Computed values

Within r2SCAN, SnPb4S3Se2 in No. 44 (remark: without LO-TO splitting) is found to have a highest Γ-point phonon frequency of 223 cm-1.
Within r2SCAN, TaNb2Mo2Rh in I4mm (at 16 GPa) (remark: without LO-TO splitting) is found to have a highest Γ-point phonon frequency of 285 cm-1.
K2AsBr5 in No. 5 was studied in MACE-MPA-0 (machine-learned potential) (remark: without LO-TO splitting), where its highest Γ-point phonon frequency equals 223 cm-1.
Ru3TaB in No. 221 was studied in PBEsol (remark: without LO-TO splitting), where its highest Γ-point phonon frequency equals 703 cm-1.
Within PET-OMAD-S (machine-learned potential), Ga3ZnSr2 in No. 25 (remark: without LO-TO splitting) is found to have a highest Γ-point phonon frequency of 213 cm-1.
AlZn2KS4 in No. 121 was studied in r2SCAN (remark: without LO-TO splitting), where its highest Γ-point phonon frequency equals 459 cm-1.
Within rev-vdW-DF2, RuNbGe in No. 187 (remark: without LO-TO splitting) is found to have a highest Γ-point phonon frequency of 264 cm-1.
Within PBEsol, BaSe2S in P-421m (-1% uniaxial strain along [100]) (remark: without LO-TO splitting) is found to have a highest Γ-point phonon frequency of 353 cm-1.